{"formula": "Sn₂GeSi₁₁C₂", "sg": "Cm, #8", "xc": "PBEsol", "calculated density [g cm⁻³]": 3.563, "mean nearest-neighbour distance [Å]": 2.169, "lattice parameter a [Å]": 25.84, "b lattice parameter [Å]": 3.654, "c [Å]": 6.554, "conventional unit cell angle β [degrees]": 104.4}
{"formula": "HfZrN₂", "sg": "P4/mmm, #123", "case": "neutral N vacancy defect (VN) (next to 2 Hf and 4 Zr), 32-atom cell, from the pure elements", "xc": "PBEsol", "energy of formation [eV]": 3.5}
{"formula": "HfSe₂", "case": "freestanding sheet", "xc": "PBE", "conduction band minimum below the vacuum level [eV]": 4.9}
{"formula": "InGaAlSb₃", "sg": "P3m1, #156", "case": "(112̄0) face, 6.6 Å film", "xc": "PBEsol", "mean nearest-neighbour distance [Å]": 2.684, "slab thickness d between the centres of the outermost atoms [Å]": 5.237, "minimum atomic pair distance r_min [Å]": 2.637}
{"formula": "MgSiO₃", "sg": "C2/m, #12", "case": "(100) face, 10.3 Å film", "xc": "rigid-ion Morse (force field)", "surface energy γ [J m-2]": 1.2}
{"formula": "Pb₃Sn₂Se₂Te₃", "sg": "Imm2, #44", "case": "(010) face, 12.5 Å film", "xc": "LDA", "conduction band minimum below the vacuum level [eV]": 3.7}
{"formula": "LiAgTe", "sg": "F-43m", "case": "(110) surface, 6.9 Å film", "xc": "PBEsol", "surface energy γ [J m-2]": 0.3}
{"formula": "LiZnP", "sg": "F4̄3m, #216", "case": "Mg on the Li site (MgLi), 1 in 16", "xc": "PBE", "calculated largest eigenvalue gap in the neighborhood of the Fermi level [eV]": 1.291, "calculated energy gap between occupied and unoccupied states [eV]": 0.000, "measured": "undoped LiZnP (half-Heusler, F-43m): band gap 2.04 eV"}
{"formula": "Rh", "sg": "Fm-3m", "case": "(110) surface, 8.0 Å film", "xc": "MEAM (force field)", "surface energy γ [J m-2]": 2.9}
{"formula": "Cu2TlS2", "sg": "I4/mmm", "xc": "PET-OMat-S (machine-learned potential)", "E_form [eV/atom]": -0.3}
{"formula": "ZnCd₂Sn₃O₆", "sg": "Cm, #8", "xc": "PBE", "V/N [A^3/atom]": 19}
{"formula": "KMo₂AgC₂", "sg": "P6̄m2, #187", "case": "neutral native Ag interstitial (Agᵢ), 24-atom cell, from the pure elements", "xc": "MACE-MPA-0 (machine-learned potential)", "energy of formation [eV]": 2.0}